Computed values

Crystal	Symmetry	Case	Theory	Result	experiment
triclinic Ga2Al3N2P3	P1	neutral Ga-on-Al antisite (GaAl) (site 2 of 3), 30-atom cell	HISS	computed max. energy gap near EF 1.090 eV; computed energy of the lowest unoccupied state relative to the highest occupied state 1.090 eV	-
YFeF6	-	freestanding sheet	HSE06	computed max. energy gap near EF 5.258 eV; computed energy of the lowest unoccupied state relative to the highest occupied state 5.258 eV; largest on-site spin moment 4.278 μ_B	-
B-niobia	C2/c	-	HSE06	computed max. energy gap near EF 4.111 eV; computed energy of the lowest unoccupied state relative to the highest occupied state 4.111 eV	Nb2O5 (phase not stated): band gap = 3.4 eV (n-type)
Ga2SeS	R-3m	neutral Ga-on-S antisite, 32-atom cell	HSE06+D3(BJ)	computed max. energy gap near EF 0.348 eV; computed energy of the lowest unoccupied state relative to the highest occupied state 0.000 eV	-